aluminum nitride, Au at the Al position, charge +2, spin 1, about C3v symmetry, nucleus: Al with 4 N at 1.86 to 1.92 Å, 1.92 Å from the atom with the most spin, mean of 3 alike / r²SCAN on HSE06 geometries (remark: the isotropic part lacks core polarization) / isotropic ²⁷Al HFCC: -6.14 MHz / b(²⁷Al) = (A∥ − A_iso)/2: 0.20 MHz